{"formula": "monoclinic YZr5N4", "sg": "C2/m", "case": "isolated Se solute atom", "xc": "DFT (r2SCAN)", "enthalpy of dissolution per Se atom [eV]": -0.99, "enthalpy of solution of Se at saturation [eV]": 2.78, "lattice volume change per dissolved selenium atom [Å3]": 17.7}
{"formula": "trigonal niobium hemicarbide (Nb2C)", "sg": "P-3m1", "case": "isolated Se solute atom", "xc": "DFT (r2SCAN)", "enthalpy of dissolution per Se atom [eV]": 1.32, "enthalpy of solution of Se at saturation [eV]": 3.18, "lattice volume change per dissolved selenium atom [Å3]": 12.4, "Se–vacancy binding energy [eV]": 0.36}